DFT results

rev-vdW-DF2 gives the SiF4 adsorbate on Ir(211) (remark: this method missed its lab check on binding energies) a harmonic Gibbs free energy of adsorption at 10 Pa and 200 °C of 0.83 eV, a harmonic Gibbs free energy of adsorption at 10 Pa and 300 °C of 1.04 eV and a harmonic Gibbs free energy of adsorption at 10 Pa and 400 °C of 1.24 eV.
r2SCAN+rVV10//rev-vdW-DF2 predicts that AlH2(CH3CH(CH3)O) adsorbed on Al-terminated Al3Ti(110) (remark: the same calculation in rev-vdW-DF2 missed its lab check on binding energies) has a harmonic Gibbs free energy of adsorption at 10 Pa and 200 °C of -1.23 eV, a harmonic Gibbs free energy of adsorption at 10 Pa and 300 °C of -0.94 eV and a harmonic Gibbs free energy of adsorption at 10 Pa and 400 °C of -0.66 eV.
optB88-vdW//rev-vdW-DF2 gives the CH2C(OH)CHCO adsorbate on Ru(0001) (remark: the same calculation in rev-vdW-DF2 missed its lab check on binding energies) a harmonic Gibbs free energy of adsorption at 10 Pa and 200 °C of -1.84 eV, a harmonic Gibbs free energy of adsorption at 10 Pa and 300 °C of -1.52 eV and a harmonic Gibbs free energy of adsorption at 10 Pa and 400 °C of -1.20 eV.
RPBE//rev-vdW-DF2 predicts that the BHCl2 adsorbate on Mo(110) (remark: the same calculation in rev-vdW-DF2 missed its lab check on binding energies) has a harmonic Gibbs free energy of adsorption at 10 Pa and 200 °C of -0.14 eV, a harmonic Gibbs free energy of adsorption at 10 Pa and 300 °C of 0.12 eV and a harmonic Gibbs free energy of adsorption at 10 Pa and 400 °C of 0.38 eV.
r2SCAN+rVV10//rev-vdW-DF2 gives adsorbed Al(CH3)3 on Al-terminated Al3Ta(110) (remark: the same calculation in rev-vdW-DF2 missed its lab check on binding energies; some starts fell apart, so it may be short-lived) a harmonic Gibbs free energy of adsorption at 10 Pa and 200 °C of 0.02 eV, a harmonic Gibbs free energy of adsorption at 10 Pa and 300 °C of 0.31 eV and a harmonic Gibbs free energy of adsorption at 10 Pa and 400 °C of 0.59 eV.
rev-vdW-DF2 gives adsorbed cyclo-CH2CH2CH2CH2CH2CH2CHCH on the (111) surface of rhodium (remark: this method missed its lab check on binding energies) a harmonic Gibbs free energy of adsorption at 10 Pa and 200 °C of -0.34 eV, a harmonic Gibbs free energy of adsorption at 10 Pa and 300 °C of -0.07 eV and a harmonic Gibbs free energy of adsorption at 10 Pa and 400 °C of 0.21 eV.
optB88-vdW//rev-vdW-DF2 gives cyclo[CH2CH2CH2CH2CHCH] adsorbed on W(110) (remark: the same calculation in rev-vdW-DF2 missed its lab check on binding energies) a harmonic Gibbs free energy of adsorption at 10 Pa and 200 °C of -0.42 eV, a harmonic Gibbs free energy of adsorption at 10 Pa and 300 °C of -0.14 eV and a harmonic Gibbs free energy of adsorption at 10 Pa and 400 °C of 0.13 eV.
rev-vdW-DF2 gives HCHO* on Co/Si-terminated CoSi(100) (remark: this method missed its lab check on binding energies) a harmonic Gibbs free energy of adsorption at 10 Pa and 200 °C of -0.20 eV, a harmonic Gibbs free energy of adsorption at 10 Pa and 300 °C of 0.06 eV and a harmonic Gibbs free energy of adsorption at 10 Pa and 400 °C of 0.31 eV.
RPBE//rev-vdW-DF2 gives Si3H8 adsorbed on the Si-terminated TiSi(210) surface (b < c < a) (remark: the same calculation in rev-vdW-DF2 missed its lab check on binding energies; an adsorbate has partly split) a harmonic Gibbs free energy of adsorption at 10 Pa and 200 °C of 0.58 eV, a harmonic Gibbs free energy of adsorption at 10 Pa and 300 °C of 0.90 eV and a harmonic Gibbs free energy of adsorption at 10 Pa and 400 °C of 1.21 eV.
rev-vdW-DF2 gives CH3NH2* on Co/Si-terminated CoSi2(110) (remark: this method missed its lab check on binding energies) a harmonic Gibbs free energy of adsorption at 10 Pa and 200 °C of 0.07 eV, a harmonic Gibbs free energy of adsorption at 10 Pa and 300 °C of 0.32 eV and a harmonic Gibbs free energy of adsorption at 10 Pa and 400 °C of 0.56 eV.
r2SCAN+rVV10//rev-vdW-DF2 gives Al(Me-amd)(C2H5)2 on CoAl(110) terminated by both Al and Co (Me-amd: N,N'-dimethylacetamidinate) (remark: the same calculation in rev-vdW-DF2 missed its lab check on binding energies; the slab's lower magnetic state isn't used) a harmonic Gibbs free energy of adsorption at 10 Pa and 200 °C of -0.52 eV, a harmonic Gibbs free energy of adsorption at 10 Pa and 300 °C of -0.16 eV and a harmonic Gibbs free energy of adsorption at 10 Pa and 400 °C of 0.19 eV.
RPBE//rev-vdW-DF2 predicts that CH3NCCH2 adsorbed on Si-terminated MnP-type RhSi(011) (axes b < a < c) (remark: the same calculation in rev-vdW-DF2 missed its lab check on binding energies) has a harmonic Gibbs free energy of adsorption at 10 Pa and 200 °C of 0.23 eV, a harmonic Gibbs free energy of adsorption at 10 Pa and 300 °C of 0.53 eV and a harmonic Gibbs free energy of adsorption at 10 Pa and 400 °C of 0.82 eV.
RPBE//rev-vdW-DF2 predicts that CH3CCH on N-terminated ε-TaN(10-11) (remark: the same calculation in rev-vdW-DF2 missed its lab check on binding energies) has a harmonic Gibbs free energy of adsorption at 10 Pa and 200 °C of -1.12 eV, a harmonic Gibbs free energy of adsorption at 10 Pa and 300 °C of -0.85 eV and a harmonic Gibbs free energy of adsorption at 10 Pa and 400 °C of -0.57 eV.
r2SCAN+rVV10//rev-vdW-DF2 predicts that adsorbed SiF2 on Si-terminated Mo3Si(110) (remark: the same calculation in rev-vdW-DF2 missed its lab check on binding energies) has a harmonic Gibbs free energy of adsorption at 10 Pa and 200 °C of -1.03 eV, a harmonic Gibbs free energy of adsorption at 10 Pa and 300 °C of -0.78 eV and a harmonic Gibbs free energy of adsorption at 10 Pa and 400 °C of -0.53 eV.
r2SCAN+rVV10//rev-vdW-DF2 gives Al(C2H5)F2* on Al/Ir-terminated IrAl(110) (remark: the same calculation in rev-vdW-DF2 missed its lab check on binding energies) a harmonic Gibbs free energy of adsorption at 10 Pa and 200 °C of -1.00 eV, a harmonic Gibbs free energy of adsorption at 10 Pa and 300 °C of -0.72 eV and a harmonic Gibbs free energy of adsorption at 10 Pa and 400 °C of -0.44 eV.
optB88-vdW//rev-vdW-DF2 gives Ni(EtCp)2 adsorbed on Si-terminated NiSi2(111) (remark: the same calculation in rev-vdW-DF2 missed its lab check on binding energies) a harmonic Gibbs free energy of adsorption at 10 Pa and 200 °C of -0.03 eV, a harmonic Gibbs free energy of adsorption at 10 Pa and 300 °C of 0.29 eV and a harmonic Gibbs free energy of adsorption at 10 Pa and 400 °C of 0.62 eV.
optB88-vdW//rev-vdW-DF2 gives CH3C(CH2)CH3* on tetragonal MoSi2(110) (Mo/Si termination) (remark: the same calculation in rev-vdW-DF2 missed its lab check on binding energies) a harmonic Gibbs free energy of adsorption at 10 Pa and 200 °C of 0.29 eV, a harmonic Gibbs free energy of adsorption at 10 Pa and 300 °C of 0.59 eV and a harmonic Gibbs free energy of adsorption at 10 Pa and 400 °C of 0.88 eV.
optB88-vdW//rev-vdW-DF2 predicts that H2O on Si-terminated C54-TiSi2(111) (remark: the same calculation in rev-vdW-DF2 missed its lab check on binding energies) has a harmonic Gibbs free energy of adsorption at 10 Pa and 200 °C of 0.76 eV, a harmonic Gibbs free energy of adsorption at 10 Pa and 300 °C of 0.97 eV and a harmonic Gibbs free energy of adsorption at 10 Pa and 400 °C of 1.18 eV.
RPBE//rev-vdW-DF2 predicts that adsorbed SiO on Si-terminated Mo5Si3(110) (remark: the same calculation in rev-vdW-DF2 missed its lab check on binding energies) has a harmonic Gibbs free energy of adsorption at 10 Pa and 200 °C of -0.41 eV, a harmonic Gibbs free energy of adsorption at 10 Pa and 300 °C of -0.16 eV and a harmonic Gibbs free energy of adsorption at 10 Pa and 400 °C of 0.09 eV.
rev-vdW-DF2 gives PF3* on Al/Rh-terminated RhAl(110) (remark: this method missed its lab check on binding energies) a harmonic Gibbs free energy of adsorption at 10 Pa and 200 °C of -0.47 eV, a harmonic Gibbs free energy of adsorption at 10 Pa and 300 °C of -0.22 eV and a harmonic Gibbs free energy of adsorption at 10 Pa and 400 °C of 0.03 eV.
optB88-vdW//rev-vdW-DF2 gives CH3NHCH2CH2N(CH3)CH3* on Ni/Si-terminated NiSi(111) (remark: the same calculation in rev-vdW-DF2 missed its lab check on binding energies) a harmonic Gibbs free energy of adsorption at 10 Pa and 200 °C of -0.27 eV, a harmonic Gibbs free energy of adsorption at 10 Pa and 300 °C of 0.05 eV and a harmonic Gibbs free energy of adsorption at 10 Pa and 400 °C of 0.36 eV.
rev-vdW-DF2 gives CH3CH(CH3)CH3* on N/Ti-terminated TiN(100) (remark: this method missed its lab check on binding energies) a harmonic Gibbs free energy of adsorption at 10 Pa and 200 °C of 0.69 eV, a harmonic Gibbs free energy of adsorption at 10 Pa and 300 °C of 0.90 eV and a harmonic Gibbs free energy of adsorption at 10 Pa and 400 °C of 1.12 eV.
r2SCAN+rVV10//rev-vdW-DF2 predicts that Al(C2H5)2I adsorbed on Al-terminated θ-CuAl2(001) (remark: the same calculation in rev-vdW-DF2 missed its lab check on binding energies) has a harmonic Gibbs free energy of adsorption at 10 Pa and 200 °C of -0.28 eV, a harmonic Gibbs free energy of adsorption at 10 Pa and 300 °C of -0.01 eV and a harmonic Gibbs free energy of adsorption at 10 Pa and 400 °C of 0.26 eV.
optB88-vdW//rev-vdW-DF2 predicts that Si2H6 adsorbed on Si-terminated tetragonal WSi2(112) (remark: the same calculation in rev-vdW-DF2 missed its lab check on binding energies) has a harmonic Gibbs free energy of adsorption at 10 Pa and 200 °C of 0.62 eV, a harmonic Gibbs free energy of adsorption at 10 Pa and 300 °C of 0.84 eV and a harmonic Gibbs free energy of adsorption at 10 Pa and 400 °C of 1.05 eV.